According to DD-r2SCANH with spin-orbit coupling, orthorhombic CsAuTe (space group Pmma) has an excess of the least direct gap over the band gap by DD-r2SCANH of 0.00 eV.

According to HSE, trigonal Hf₂N₂S (space group P-3m1) has a calculated band gap of 1.76 eV.

According to r²SCAN, rhombohedral Ti₂Be₃Ge (space group R-3m) has a volume of 11.9 Å³ per atom.

According to optB86b-vdW, hexagonal AcHCl₂ (space group P6₃/mmc) has an exfoliation energy of 15.2 meV/Å².

At the r2SCAN+rVV10 level, monoclinic KBiHfS₄ (space group P2₁/m) shows a density of 4.70 g/cm³ and a cohesive energy of 4.53 eV/atom.

According to r²SCAN, tetragonal Li₆MgSiH₄ (space group I4/mmm) has a shear modulus of 38 GPa and a Young's modulus of 85 GPa.

At the r²SCAN level, hexagonal Re₃Ni₄Ir (space group P-6m2) shows a volume of 12.7 Å³ per atom.

According to HSE, rhombohedral BiSnI₂ (space group R-3m) has a calculated least direct gap of 0.60 eV.